Simulation summary

Compound; Symmetry; Case; Method; Remark; Result
W3MoS3Se5; Pm; -; hybrid DFT (HSE06); -; "theoretical largest energy gap near the Fermi level 1.402 eV; theoretical E_gap (HOMO-LUMO) 1.402 eV"
Sc6GaN7; C2/m; S-for-N substitution (site 4 of 4), sublattice concentration 1/21; hybrid DFT (HSE06); -; "theoretical largest energy gap near the Fermi level 1.177 eV; theoretical E_gap (HOMO-LUMO) 0.000 eV"
Ru2As3P; Pm; -; hybrid DFT (HSE06); doubtful: the k-points may have missed a band edge, or a crossing of bands; "theoretical largest energy gap near the Fermi level 0.915 eV; theoretical E_gap (HOMO-LUMO) 0.915 eV"
CsGaSe2; C2/c; neutral Ga monovacancy, 32-site supercell; hybrid DFT (HSE06); -; "theoretical largest energy gap near the Fermi level 2.068 eV; total magnetic moment per cell 1 μB; max. atomic spin moment m_s 0.282 μB"
Cd4ZnS3Se2; Cm; -; DFT (LDA); -; "theoretical largest energy gap near the Fermi level 0.553 eV; theoretical E_gap (HOMO-LUMO) 0.553 eV"
RbKAuSb; Amm2; Sn substituting for Sb (10-fold site), 1 in 8; HSE12; doubtful; theoretical largest energy gap near the Fermi level 0.715 eV
SrGe2O5; C2/c; -; GW (G0W0 from r²SCAN); -; "theoretical largest energy gap near the Fermi level 4.964 eV; theoretical E_gap (HOMO-LUMO) 4.964 eV"
LiTlSSe; C2; P substituting for S, 1 in 10; DD-RSH-CAM; -; "theoretical largest energy gap near the Fermi level 1.580 eV; theoretical E_gap (HOMO-LUMO) 1.580 eV; total magnetic moment per cell 1 μB; max. atomic spin moment m_s 0.542 μB"